## quartz (silicon dioxide) in P3$_{2}$21, Ga–Li defect pair (Ga$_{\mathrm{Si}}$–Li$_{\mathrm{i}}$), ground-state configuration in each charge state
HSE06 results
remark: the supercell may bias an open shell's anisotropy; not checked against measurements
dE_f/dε_∥ ((001) biaxial strain, tension positive, charge state +1, E$_{F}$ = E$_{VBM}$): -62 meV/%
lowest slope of formation energy vs. tensile strain among defect orientations, uniaxial stress along [100], charge +1, Fermi level at the valence band maximum: -44 meV/%
strain coefficient of the formation energy (tension positive) for uniaxial loading along [100] with free lateral relaxation, most positive over orientations, charge +1, Fermi level at E$_{V}$: -9 meV/%

## rutile stannic oxide in P4$_{2}$/mnm, Re replacing Sn, ground-state configuration in each charge state
r2SCAN results
remark: the supercell may bias an open shell's anisotropy; not checked against measurements
strain derivative of the formation energy in charge state 0 under tensile biaxial strain in the (001) plane: 39 meV/%
formation energy change per unit tensile strain under [100] uniaxial stress, defect charge 0: 8 meV/%

## α-aluminum oxide in R-3c, Mg–Mg defect pair (Mg$_{\mathrm{Al}}$–Mg$_{\mathrm{Al}}$), ground-state configuration in each charge state
HSEsol results
remark: the supercell may bias an open shell's anisotropy; not checked against measurements
strain derivative of the formation energy in charge state 0 under tensile biaxial strain in the (001) plane: -256 meV/%
minimum ∂E$_{form}$/∂ε over orientations, uniaxial tension along [100] with lateral relaxation, charge state 0: -113 meV/%
rate of change of the formation energy with uniaxial-stress tensile strain along [100], q = 0, highest value over orientations: -61 meV/%